Calculated properties

zinc-blende indium monoarsenide (F-43m), neutral In-on-As antisite (In_As), supercell of 32 atoms, under arsenic-rich conditions / r²SCAN (remark: doubtful) / formation energy E_f 3.05 eV
Pd2SbTe3 (P-3), neutral native Te interstitial (Te_i), 36-site supercell, all Δμ = 0 relative to the elemental phases / GGA-PBEsol (remark: doubtful) / formation energy E_f 1.71 eV
ordered SnS0.2Te0.8 (C2/m), neutral vacant Sn site (Va_Sn) (site 2 of 3), 30-site supercell, all Δμ = 0 relative to the elemental phases / SevenNet-0 (machine-learned potential) / formation energy E_f 0.36 eV
CaH2O2 (P-3m1), neutral Ca vacancy, 45-atom cell, from the pure elements / GGA-PBEsol / formation energy E_f 10.21 eV
Ta2WSi2 (tantalum tungsten silicide) (P4/mbm), neutral vacant W site (Va_W), 30-site supercell, all Δμ = 0 relative to the elemental phases / PET-OMAD-S (machine-learned potential) / formation energy E_f 1.89 eV
Sc4BiSb2 (scandium bismuth antimonide) (I-42d), neutral H interstitial defect (H_i), 28-site supercell, all Δμ = 0 relative to the elemental phases / r²SCAN+SOC (remark: doubtful: it includes the strain energy of another functional's geometry) / formation energy E_f -0.25 eV
ordered AlAs0.5Sb0.5 (P3m1), neutral vacant As site (Va_As) (site 1 of 2), 32-site supercell, all Δμ = 0 relative to the elemental phases / r²SCAN / formation energy E_f 4.18 eV
Zr2Ge (P31m), neutral Ge vacancy (site 1 of 2), 27-atom cell, Ge-rich / r²SCAN+rVV10 / formation energy E_f 3.71 eV
TiTaO4 (P21/c), neutral O vacancy (next to 1 Ta and 2 Ti), 36-atom cell, from the pure elements / r²SCAN / formation energy E_f 6.71 eV
intermetallic Y2Ir3CoGa4 (P-4m2), neutral vacant Ir site (Va_Ir) (4-fold site), 30-site supercell, all Δμ = 0 relative to the elemental phases / r²SCAN / formation energy E_f 1.37 eV
TaW2MoGe8 (tantalum tungsten molybdenum germanide) (Pm), neutral vacant Ge site (Va_Ge) (site 5 of 8), 24-site supercell, all Δμ = 0 relative to the elemental phases / PET-OMAD-S (machine-learned potential) / formation energy E_f 1.61 eV
Hg3ZnS4 (P-43m), neutral S interstitial, 32-atom cell, from the pure elements / optB88-vdW (remark: doubtful: it includes the strain energy of another functional's geometry) / formation energy E_f 1.39 eV
Sc2MnPt9 (P4/mmm), neutral O interstitial, 24-atom cell, from the pure elements / GGA-PBEsol / formation energy E_f 0.92 eV
V4MoAl (P4/mmm), neutral C interstitial, 24-atom cell, from the pure elements / GGA-PBEsol / formation energy E_f 0.33 eV
AuAsTe (Pnma), neutral vacant Te site (Va_Te), 24-site supercell, all Δμ = 0 relative to the elemental phases / r²SCAN / formation energy E_f 1.38 eV
Pb6SnSe4Te3 (Cm), neutral vacant Pb site (Va_Pb) (site 1 of 6), 42-site supercell, all Δμ = 0 relative to the elemental phases / GGA-PBEsol / formation energy E_f 1.94 eV
PdF5 (palladium fluoride) (C2/c), neutral vacant Pd site (Va_Pd), supercell of 36 atoms, under palladium-rich conditions / PET-OMAD-S (machine-learned potential) (remark: doubtful: it includes the strain energy of another functional's geometry) / formation energy E_f 6.05 eV
ScAgZrS4 (scandium silver zirconium sulfide) (Imma), neutral vacant Ag site (Va_Ag), 28-site supercell, all Δμ = 0 relative to the elemental phases / r²SCAN / formation energy E_f 1.31 eV
IrCo3Si2 (iridium cobalt silicide) (Pmc21), neutral Ir-on-Co antisite (Ir_Co) (next to 4 Si), 24-site supercell, all Δμ = 0 relative to the elemental phases / HSE (remark: doubtful: it includes the strain energy of another functional's geometry) / formation energy E_f -0.56 eV
PdSnSe4 (palladium tin selenide), neutral vacant Sn site (Va_Sn) in a sheet, 36-site supercell, all Δμ = 0 relative to the elemental phases / HSE / formation energy E_f 3.84 eV
Zn8S3Se4Te (Pm), neutral Zn vacancy (site 8 of 8), 32-atom cell, from the pure elements / r²SCAN+D4 (remark: doubtful) / formation energy E_f 3.16 eV
Hf2PtS6 (hafnium platinum sulfide) (P-3m1), neutral Hf-on-Pt antisite (Hf_Pt), 36-site supercell, all Δμ = 0 relative to the elemental phases / HSE06+D3(BJ) (remark: doubtful: it includes the strain energy of another functional's geometry) / formation energy E_f -3.34 eV
Sc3Cu2Zn (P-3m1), neutral Sc vacancy (next to 4 Cu and 4 Zn), 36-atom cell, from the pure elements / GGA-PBEsol / formation energy E_f 2.15 eV
intermetallic CaY2Ag6 (P6/mmm), neutral vacant Y site (Va_Y), 27-site supercell, all Δμ = 0 relative to the elemental phases / r²SCAN+D3(BJ)-ATM / formation energy E_f 2.49 eV